Simulation summary

| Formula | Case | Functional | Remark | Ti 2p3/2 CLS relative to the substrate component [eV] |
|---|---|---|---|---|
| chlorinated rutile TiO2(110), with 2.6 terminal Cl and 2.6 bridging Cl per nm² | surface Ti atom (bonded to 5 O, and to O of the adsorbate; 2.5 Å below the adsorbate-free surface's top heavy atom) beside intact adsorbed HCOOH, adsorbate coverage of 0.87 per nm² | PBEsol ΔSCF on r2SCAN+rVV10 geometries | its lab check passed, but had no case like this; the substrate's Ti line converged slowly; less sure, as electrons probably drifted into a level that the hole pulls down; less sure for a transition metal in a compound | 0.18 |
| clean (100) surface of TiN | surface Ti atom (bonded to H and 5 N; 0.1 Å above the adsorbate-free surface's top heavy atom; one of 2 alike) beside the adsorbed product of the step H2 → H* + H* (H2 dissociates at a bond to H), adsorbate coverage of 0.86 per nm² | PBEsol ΔSCF on r2SCAN+rVV10 geometries | its lab check passed, but had no case like this; the product may have lower forms | 0.12 |